compound & space group & system & method & result \\
\hline
ZnNi$_6$Ru & P4/mmm & - & DFT-PBEsol & density of states within about 0.4 eV of the Fermi energy 1.384 states/eV per atom \\
Cu$_6$Pd$_6$Y & C2/m & - & SG4 & density of states within about 0.4 eV of the Fermi energy 0.345 states/eV per atom \\
Ti$_5$Sb$_3$ & - & slab model of the (101) surface, ~7 Å thick & OFR2 & work function 3.93 eV \\
ordered Ge$_{0.5}$Si$_{5.5}$C & Cm & boron substitutional on carbon (site 1 of 2), substituted fraction x = 1/6 & DFT (LDA) & density of states within about 0.4 eV of the Fermi energy 0.099 states/eV per atom \\
CoLa$_2$Si & R3m & - & DFT-HSE06 & density of states within about 0.4 eV of the Fermi energy 0.778 states/eV per atom \\
AlGa$_4$N$_2$P$_3$ & R3m & (11$\bar{2}$0) surface, 7.2 Å thick film & HSE12s & computed lowest direct bandgap 1.990 eV \\
RuPt2NiAl4 & I4/mmm & neutral Ru-on-Al antisite, 32-atom cell, from the pure elements & DFT-r2SCAN & E$_f$ 2.39 eV \\
CdZn$_2$O$_3$ & Cmc2$_1$ & (110) surface, 10.1 Å thick film & DFT-PBEsol & EA 5.06 eV \\